r2SCAN+D3(BJ) gives Zr3Se4Te2 (P-3m1, trigonal) an electronic DOS in a window of about ±0.2 eV centered on the Fermi energy of 0.144 states/eV per atom.

r²SCAN gives Si6GeCSn4 (C2, monoclinic) a shortest bond length from Sn to its first coordination sphere of 2.280 Å and a largest Sn–ligand distance in the first coordination shell of 2.620 Å.

LDA gives the mercury lead bromide HgPb2Br4 (C2/m, monoclinic) (remark: doubtful: it includes the strain energy of another functional's geometry) a formation energy of -0.88 eV atom⁻¹.

r2SCAN+D3(BJ)-ATM predicts that ordered Mg0.25Cd0.75S0.5Se0.5 (R3m, rhombohedral) has a m_h* (harmonic average over directions) of 0.384 m0.

HSE12+SOC gives the titanium niobium molybdenum nitride Ti2NbMoN4 (P-6m2, hexagonal) an electronic DOS in a window of about ±0.2 eV centered on the Fermi energy of 0.298 states/eV per atom.

vdW-DF3-opt2 gives Al6P2AsSb3 (P3m1, trigonal) (+3% equibiaxial strain in (11-20), other strain components zero) a ΔE vs. the undeformed cell of 20.23 meV atom⁻¹ and an avg. in-plane stress (+ = tension) of 4.024 GPa.

SG4 predicts that the titanium indium nitride Ti3InN (Pm-3m, cubic) has a lowest zone-center optical phonon frequency (negative if imaginary) of 172.4 1/cm.

r²SCAN gives Heusler TaRu2Al a volume per atom of 14.5 Å³ per atom.

r²SCAN gives Ca2LaLu intermetallic (P4mm, tetragonal) a volume per atom of 38.0 Å³ per atom.

PBEsol gives the cadmium zirconium oxide Cd2Zr3O8 (C2/m, monoclinic) ([001] axis strained uniaxially by -2.4%) a lowest zone-center optical phonon frequency (negative if imaginary) of 85.58 1/cm, an average ε_∞ of 4.566 and a long-wavelength refractive index n_∞ averaged over polarisation directions of 2.137.

r²SCAN predicts that fcc platinum ((110)-plane biaxial strain: -0.5%) has a bulk resistivity at room temperature of 9.8 micro-ohm cm. Experiment gives unstrained Pt (Fm-3m) a resistivity of 10.6 μΩ cm (wire).

PBEsol predicts that Ag3NbS2Te2 (Cmm2, orthorhombic) has an average ε_∞ of 6.842 and a long-wavelength refractive index n_∞ averaged over polarisation directions of 2.616.